{"compound": "aqueous cleavage of the Al-O bond of [Al(OH)3-OSi(OH)3]⁻ (a cluster model of a silicate of Al) by H2O2 (keeping its O-O bond)", "system": "extra explicit waters: 3, etchant: 1 M, path: new group binds to the metal first", "method": "ωB97M-V/SMD//B3LYP-D4", "remark": "this method missed its lab check; the metal has fewer neighbors than in many solids, so may react far more easily than its film; the metal may hold too few waters; ωB97M-V's barriers on metals are below measured ones; forms with a further bridge, which can be much lower, were left out", "Gibbs energy of activation at 25 °C taken as the largest increase from the reactants or any preceding minimum [kJ mol⁻¹]": 73.3, "log₁₀(k_TST/s⁻¹) per bond (25 °C, [etchant] = 1 M)": 0.0}
{"compound": "aqueous cleavage of the Ga-O bond of Ga(OH)2(H2O)-OGa(OH)2(H2O) (a cluster model of Ga2O3) by oxalic acid", "system": "extra explicit waters: 3, etchant: 1 M, path: new group binds to the metal first", "method": "ωB97M-V/C-PCM//B3LYP-D4", "remark": "this method missed its lab check; the metal has fewer neighbors than in many solids, so may react far more easily than its film; the metal may hold too few waters; ωB97M-V's barriers on metals are below measured ones; forms with a further bridge, which can be much lower, were left out", "Gibbs energy of activation at 25 °C taken as the largest increase from the reactants or any preceding minimum [kJ mol⁻¹]": 63.7, "log₁₀(k_TST/s⁻¹) per bond (25 °C, [etchant] = 1 M)": 1.6}
{"compound": "reaction of the F⁻ anion with Ge(SiH3)(OH)2–SiH3 (model compound for SiGe) that cleaves the Ge–Si linkage in water", "system": "microsolvated by 2 extra waters, 1 mol/L etchant, associative route", "method": "ωB97M-V/C-PCM//B3LYP-D4", "remark": "this method missed its lab check; ωB97M-V's barriers for Ge and SiGe are far above those from measured etch rates", "Gibbs energy of activation at 25 °C taken as the largest increase from the reactants or any preceding minimum [kJ mol⁻¹]": 96.2, "log₁₀(k_TST/s⁻¹) per bond (25 °C, [etchant] = 1 M)": -4.1}
{"compound": "wet-etch step in which aqueous OH⁻ breaks the Sn-O bond of the SnO2 cluster model Sn(OH)3-OSn(OH)3", "system": "microsolvated by 3 additional H2O, c(etchant) = 1 mol/L, bond hydrolysis", "method": "LC-ωPBE-D3(BJ)/SMD//B3LYP-D4", "remark": "this method missed its lab check; the metal has fewer neighbors than in many solids, so may react far more easily than its film; the metal may hold too few waters; ωB97M-V's barriers on metals are below measured ones; forms with a further bridge, which can be much lower, were left out", "Gibbs energy of activation at 25 °C taken as the largest increase from the reactants or any preceding minimum [kJ mol⁻¹]": 43.5, "log₁₀(k_TST/s⁻¹) per bond (25 °C, [etchant] = 1 M)": 5.2}
{"compound": "reaction of H3PO4 with InCl2(H2O)–AsH2 (model compound for InAs) that cleaves the In–As linkage in aqueous solution", "system": "extra explicit waters: 3, etchant: 1 M, path: new group binds to the metal first", "method": "ωB97M-V/SMD//B3LYP-D4", "remark": "this method missed its lab check; the metal has fewer neighbors than in many solids, so may react far more easily than its film; the metal may hold too few waters; ωB97M-V's barriers on metals are below measured ones", "Gibbs energy of activation at 25 °C taken as the largest increase from the reactants or any preceding minimum [kJ mol⁻¹]": 62.1, "log₁₀(k_TST/s⁻¹) per bond (25 °C, [etchant] = 1 M)": 1.9}
{"compound": "Si-H bond cleavage in SiH2(GeH3)-H (SiGe cluster model) by aqueous OH⁻", "system": "with 3 extra explicit water molecules and 1 M etchant, via an associative route other than the lowest route identified", "method": "ωB97M-V/SMD//B3LYP-D4", "remark": "this method missed its lab check", "Gibbs energy of activation at 25 °C taken as the largest increase from the reactants or any preceding minimum [kJ mol⁻¹]": 81.8}
{"compound": "aqueous oxidation of the Si-Si bond of SiH-Si across the dimer of a nine-atom cage cut from Si(100) and capped with H (a cluster model of silicon) by HO2⁻", "system": "3 extra explicit H2O, [etchant] = 1 M, multistep oxidation pathway", "method": "PBE0-D3(BJ)/SMD//B3LYP-D4", "remark": "this method missed its lab check", "Gibbs energy of activation at 25 °C taken as the largest increase from the reactants or any preceding minimum [kJ mol⁻¹]": 37.9, "log₁₀(k_TST/s⁻¹) per bond (25 °C, [etchant] = 1 M)": 6.2}
{"compound": "attack of HF2⁻ on Si(OH)3-CH2SiH3 (a cluster representing SiC or SiCO) with Si–C cleavage in water", "system": "microsolvated by 6 extra waters, 1 mol/L etchant, associative route", "method": "PBE0-D3(BJ)/SMD//B3LYP-D4", "remark": "this method missed its lab check", "Gibbs energy of activation at 25 °C taken as the largest increase from the reactants or any preceding minimum [kJ mol⁻¹]": 143.7, "log₁₀(k_TST/s⁻¹) per bond (25 °C, [etchant] = 1 M)": -12.4}
{"compound": "H3O⁺-mediated Si–O bond hydrolysis in Si(OH)2F–OSi(OH)3 (SiO2 cluster model) in aqueous solution", "system": "microsolvated by 3 extra waters, 1 mol/L etchant, associative route", "method": "r²SCAN-D4/SMD//B3LYP-D4", "remark": "this method missed its lab check; probably too high, as the hydronium must stay beside the bond", "Gibbs energy of activation at 25 °C taken as the largest increase from the reactants or any preceding minimum [kJ mol⁻¹]": 70.3, "log₁₀(k_TST/s⁻¹) per bond (25 °C, [etchant] = 1 M)": 0.5}
{"compound": "SiF3-OB(OH)2 + HF2⁻ reaction in water (Si–O cleavage, borosilicate glass cluster model)", "system": "microsolvated by 3 extra waters, 1 mol/L etchant, associative route", "method": "r²SCAN-D4/SMD//B3LYP-D4", "remark": "this method missed its lab check", "Gibbs energy of activation at 25 °C taken as the largest increase from the reactants or any preceding minimum [kJ mol⁻¹]": 22.3, "log₁₀(k_TST/s⁻¹) per bond (25 °C, [etchant] = 1 M)": 8.9}
{"compound": "H3O⁺-mediated Si–O bond hydrolysis in Si(OSiH3)2F–OSiH3 (SiO2 cluster model) in aqueous solution", "system": "microsolvated by 3 extra waters, 1 mol/L etchant, associative route", "method": "LC-ωPBE-D3(BJ)/SMD//B3LYP-D4", "remark": "this method missed its lab check; probably too high, as the hydronium must stay beside the bond", "Gibbs energy of activation at 25 °C taken as the largest increase from the reactants or any preceding minimum [kJ mol⁻¹]": 102.6, "log₁₀(k_TST/s⁻¹) per bond (25 °C, [etchant] = 1 M)": -5.2}
{"compound": "aqueous cleavage of the Si-Ge bond of SiH-Ge at a corner of a ten-atom cage cut from silicon and capped with H, as on a (111) face, with Si elsewhere (a cluster model of SiGe) by OH⁻", "system": "with 3 extra explicit water molecules and 1 M etchant, via an associative route other than the lowest route identified", "method": "LC-ωPBE-D3(BJ)/SMD//B3LYP-D4", "remark": "this method missed its lab check; rough, as a constrained structure stands in for a saddle; ωB97M-V's barriers for Ge and SiGe are far above those from measured etch rates", "Gibbs energy of activation at 25 °C taken as the largest increase from the reactants or any preceding minimum [kJ mol⁻¹]": 69.2}
{"compound": "breaking of the Si–O bond by aqueous H3PO4 in a Si(NH2)2(OH)-OSiH3 cluster representing silicon oxynitride", "system": "with 3 extra explicit water molecules and 1 M etchant, via an associative route other than the lowest route identified", "method": "ωB97M-V/SMD//B3LYP-D4", "remark": "this method missed its lab check", "Gibbs energy of activation at 25 °C taken as the largest increase from the reactants or any preceding minimum [kJ mol⁻¹]": 77.8}
{"compound": "H3PO4-assisted hydrolysis of the Si–N bond in the SiCN cluster model Si(NH2)3-NHSi(CH3)3 in aqueous solution", "system": "microsolvated by 3 additional waters, etchant at 1 mol L⁻¹, second alternative to the lowest-energy path found, associative mechanism", "method": "PBE0-D3(BJ)/SMD//B3LYP-D4", "remark": "this method missed its lab check; ωB97M-V's Si-N barriers are far below those from measured etch rates", "Gibbs energy of activation at 25 °C taken as the largest increase from the reactants or any preceding minimum [kJ mol⁻¹]": 94.2}
{"compound": "aqueous cleavage of the Si-H bond of Si(SiH3)3-H (a cluster model of silicon) by acid hydrolysis with H3O⁺", "system": "direct reaction in 1 M etchant without forming an adduct, 3 extra explicit solvent waters", "method": "ωB97M-V/C-PCM//B3LYP-D4", "remark": "this method missed its lab check; probably too high, as the hydronium must stay beside the bond", "Gibbs energy of activation at 25 °C taken as the largest increase from the reactants or any preceding minimum [kJ mol⁻¹]": 141.1, "log₁₀(k_TST/s⁻¹) per bond (25 °C, [etchant] = 1 M)": -11.9}
{"compound": "the aqueous cleavage of the Y-O bond of Y(OH)2(H2O)-OY(OH)2(H2O) (a cluster model of Y2O3) by HF with H3O⁺", "system": "3 further explicit waters, etchant at 1 mol/L, its parts already together, an alternative to the lowest path found, a path on which the metal first binds the new group", "method": "r²SCAN-D4/SMD//B3LYP-D4", "remark": "this method missed its lab check; the metal has fewer neighbors than in many solids, so may react far more easily than its film; the metal may hold too few waters; ωB97M-V's barriers on metals are below measured ones; forms with a further bridge, which can be much lower, were left out", "Gibbs energy of activation at 25 °C taken as the largest increase from the reactants or any preceding minimum [kJ mol⁻¹]": 33.1}
{"compound": "Ge-H bond cleavage in Ge(GeH3)2(SiH3)-H (SiGe cluster model) by aqueous OH⁻", "system": "direct reaction in 1 M etchant without forming an adduct, 3 extra explicit solvent waters", "method": "ωB97M-V/C-PCM//B3LYP-D4", "remark": "this method missed its lab check; ωB97M-V's barriers for Ge and SiGe are far above those from measured etch rates", "Gibbs energy of activation at 25 °C taken as the largest increase from the reactants or any preceding minimum [kJ mol⁻¹]": 125.6, "log₁₀(k_TST/s⁻¹) per bond (25 °C, [etchant] = 1 M)": -9.2}
{"compound": "breaking of the Si–N bond by aqueous H3PO4 in a Si(OSiH3)2(OH)-NHSiH3 cluster representing silicon oxynitride", "system": "microsolvated by 3 extra waters, 1 mol/L etchant, associative route", "method": "r²SCAN-D4/SMD//B3LYP-D4", "remark": "this method missed its lab check; ωB97M-V's Si-N barriers are far below those from measured etch rates", "Gibbs energy of activation at 25 °C taken as the largest increase from the reactants or any preceding minimum [kJ mol⁻¹]": 38.4, "log₁₀(k_TST/s⁻¹) per bond (25 °C, [etchant] = 1 M)": 6.1}
{"compound": "the aqueous oxidation of the In-Sb bond of InCl2(H2O)-SbH2 (a cluster model of InSb) by Br2", "system": "3 further explicit waters, etchant at 1 mol/L, an alternative to the lowest path found, multistep oxidation", "method": "ωB97M-V/SMD//B3LYP-D4", "remark": "this method missed its lab check; rough, as a constrained structure stands in for a saddle; the vibrations don't confirm a saddle; the metal has fewer neighbors than in many solids, so may react far more easily than its film; the metal may hold too few waters; ωB97M-V's barriers on metals are below measured ones", "Gibbs energy of activation at 25 °C taken as the largest increase from the reactants or any preceding minimum [kJ mol⁻¹]": 43.7}
{"compound": "the aqueous cleavage of the Si-O bond of Si(OSiH3)F2-OSiH3 (a cluster model of SiO2) by HF2⁻ with NH4⁺", "system": "3 further explicit waters, etchant at 1 mol/L, its parts already together, associative path", "method": "ωB97M-V/SMD//B3LYP-D4", "remark": "this method missed its lab check", "Gibbs energy of activation at 25 °C taken as the largest increase from the reactants or any preceding minimum [kJ mol⁻¹]": 27.8, "log10 k (Eyring, per bond, k in s⁻¹, 25 °C, 1 M preassociated etchant)": 7.9}
{"compound": "wet-etch step in which aqueous HF2⁻ breaks the Si-N bond of the SiCN cluster model Si(CH3)2(NH2)-NHSiH3", "system": "microsolvated by 3 extra waters, 1 mol/L etchant, associative route", "method": "ωB97M-V/SMD//B3LYP-D4", "remark": "this method missed its lab check; probably overstates the barrier, as another protonated group would leave first; ωB97M-V's Si-N barriers are far below those from measured etch rates", "Gibbs energy of activation at 25 °C taken as the largest increase from the reactants or any preceding minimum [kJ mol⁻¹]": 79.0, "log₁₀(k_TST/s⁻¹) per bond (25 °C, [etchant] = 1 M)": -1.0, "dilute-limit log k at 25 °C (k = second-order Eyring rate constant per bond in M⁻¹ s⁻¹)": 1.4}
{"compound": "the aqueous cleavage of the Si-Si bond of SiH2(SiH3)-SiH3 (a cluster model of silicon) by water", "system": "3 further explicit waters, in pure water, an alternative to the lowest path found, direct path with no adduct", "method": "ωB97M-V/SMD//B3LYP-D4", "remark": "this method missed its lab check", "Gibbs energy of activation at 25 °C taken as the largest increase from the reactants or any preceding minimum [kJ mol⁻¹]": 137.2}
{"compound": "aqueous cleavage of the Si-O bond of SiH(SiH3)2-OH (a cluster model of silicon) by HF2⁻", "system": "microsolvated by 3 extra waters, 1 mol/L etchant, associative route", "method": "PBE0-D3(BJ)/SMD//B3LYP-D4", "remark": "this method missed its lab check", "Gibbs energy of activation at 25 °C taken as the largest increase from the reactants or any preceding minimum [kJ mol⁻¹]": 56.3, "log₁₀(k_TST/s⁻¹) per bond (25 °C, [etchant] = 1 M)": 2.9}
{"compound": "acid hydrolysis of the Si–N bond in the silicon nitride cluster model Si(NH2)2F-NHSiH3 by H3O⁺ in aqueous solution", "system": "with 4 extra explicit water molecules and 1 M etchant, via an associative route other than the lowest route identified", "method": "ωB97M-V/C-PCM//B3LYP-D4", "remark": "this method missed its lab check; a structure keeps a stray imaginary mode; ωB97M-V's Si-N barriers are far below those from measured etch rates", "Gibbs energy of activation at 25 °C taken as the largest increase from the reactants or any preceding minimum [kJ mol⁻¹]": 43.6}